At the r²SCAN level, CeCdPa₂O₈ (I4̄m2) shows a hole mass (in the ab plane) of 1.2 m_e and a hole mass (along c) of 3.2 m_e.

At the r²SCAN+rVV10 level, Ba₅P₅Br₃ (C2/m) shows a nearest neighbours (P–P) of 2.15 Å, a nearest neighbours (Ba–P) of 3.00 Å and a nearest neighbours (Ba–Br) of 3.30 Å.

At the r²SCAN level, Y₂MgZn₂ (P4/mbm) shows a field gradient Vzz (Y) of -4.93 ×10²¹ V/m², a field gradient's asymmetry (Y) of 0.80, a field gradient Vzz (Mg) of 1.03 ×10²¹ V/m², a field gradient's asymmetry (Mg) of 0.00, a quadrupole coupling size (Mg) of 4.94 MHz and a highest NQR line (Mg) of 1.48 MHz.

According to r²SCAN, CoRh2Ir (I-4m2) has an interband ε2 (0.5 eV) of 132, an interband ε2 (0.75 eV) of 89, an interband ε2 (1 eV) of 75, an interband ε2 (1.25 eV) of 69, an interband ε2 (1.5 eV) of 64 and an interband ε2 (2 eV) of 45.

At the r²SCAN+rVV10 level, C₆H₁₂Cl₂CuN₄O₄ (P2₁/c) shows a hole mass (along a) of 6.3 m_e.

At the r²SCAN level, Ni₆SnS₂ (I4mm) shows a states at the Fermi level per eV per atom of its element (Ni 3d) of 0.61, a states at the Fermi level per eV per atom of its element (Sn 5s) of 0.022, a states at the Fermi level per eV per atom of its element (Sn 5p) of 0.26 and a states at the Fermi level per eV per atom of its element (S 3p) of 0.36.

According to r²SCAN+rVV10, La₃Pd₃Te₄ (I4̄3d) has a states at the Fermi level per eV per atom of its element (La 5d) of 1.12, a states at the Fermi level per eV per atom of its element (La 4f) of 0.35, a states at the Fermi level per eV per atom of its element (Pd 4d) of 0.24, a states at the Fermi level per eV per atom of its element (Te 5s) of 0.052 and a states at the Fermi level per eV per atom of its element (Te 5p) of 0.25.

According to r²SCAN+rVV10, Hg₅Te₄Se (R3m) has a states at the Fermi level of 0.013 per eV per atom.

According to r²SCAN+rVV10 shifted to the HSE06 gap, AgSeS₂O₈ (C2/m) has a refractive index at long wavelengths of 2.02, an electronic permittivity of 4.06, a refractive index at 589 nm of 2.22, a birefringence at long wavelengths of 0.251, a birefringence at 589 nm of 0.545 and an onset of direct absorption at 1 per μm of 1.88 eV.

At the r²SCAN level, MgHfZn₁₁ (C2/m) shows an interband ε2 (3 eV) of 24 and an interband ε2 (5 eV) of 4.6.

At the r²SCAN+rVV10 level, TlPrIn2I6 (R3) shows a nearest neighbours (Pr–I) of 3.12 Å, a nearest neighbours (Tl–I) of 3.40 Å and a nearest neighbours (In–I) of 3.42 Å.

According to r²SCAN+U, MgCo₄O₈ (C2/m) has a largest spin moment within a sphere of 1.00 μB and a best other order less best altermagnet of -0.3 meV per magnetic atom.

At the r²SCAN+rVV10 level, C₅H₅O₄Cl (P1̄) shows an electron mass (at 3° from [1−10]) of 7.5 m_e and an electron mass (at 5° from [110]) of 17 m_e.

At the r²SCAN level, LuCo6Ge6 (P6/mmm) shows a permittivity at 633 nm (ε1) of 6.5 and a permittivity at 633 nm (ε2) of 15.

According to r²SCAN+rVV10, C5H8IN3 (P21/c) has a mean Bader basin volume (C) of 9.0 Å³, a mean Bader basin volume (H) of 5.3 Å³, a mean Bader basin volume (N) of 14.9 Å³ and a mean Bader basin volume (I) of 54.3 Å³.

According to r²SCAN+U, CuNiPt₂O₆ (Cmmm) has a gap slope with pressure of 8.4 meV/GPa, a calculated gap slope with log volume of -1.85 eV, a calculated least direct gap slope with log volume of -1.90 eV and a hydrostatic bulk modulus of 220 GPa.

According to r²SCAN+rVV10, Cs2KTlAs2 (Ibam) has a quadrupole coupling size (As) of 162 MHz and a highest NQR line (As) of 80.9 MHz.

According to r²SCAN, LaZn₂ (P6/mmm) has a colour CIELAB (L*) of 83, a colour CIELAB (a*) of -5, a colour CIELAB (b*) of 4 and a colour CIELAB (C*) of 7.

According to HSE, BaReH₉ (P6₃/mmc) has a calculated least direct gap of 5.03 eV, a calculated band gap with spin-orbit coupling of 4.75 eV and a calculated least direct gap with spin-orbit coupling of 4.75 eV.

According to r²SCAN shifted to the HSE06 gap, RbBeScS₃ (Cmcm) has a refractive index at 589 nm (along a) of 2.36, a refractive index at 589 nm (along b) of 2.17 and a refractive index at 589 nm (along c) of 2.32.

According to r²SCAN, Pd6Cu2Zn (C2/m) has a nearest neighbours (Pd–Zn) of 2.58 Å and a nearest neighbours (Pd–Cu) of 2.62 Å.

According to r²SCAN, Rb2TlGa3F12 (R-3m) has an energy above hull of 13 meV/atom, a cohesive energy of 4.14 eV/atom, a density of 4.76 g/cm³ and a formation energy with spin-orbit coupling of -2.870 eV/atom.

According to r²SCAN+U+rVV10, V2AtBr5 (C2) has an electron mass (along b) of 9.6 m_e and an electron mass (normal to the bc plane) of 15 m_e.

At the r²SCAN level, the 119Sn Mössbauer spectrum of CaInSn (P21/c) shows an isomer shift against CaSnO3 or SnO2 (Sn) of 2.09 mm/s, a quadrupole splitting (Sn) of -0.94 mm/s, a field gradient Vzz (Sn) of 10.7 ×10²¹ V/m² and a field gradient's asymmetry (Sn) of 0.65.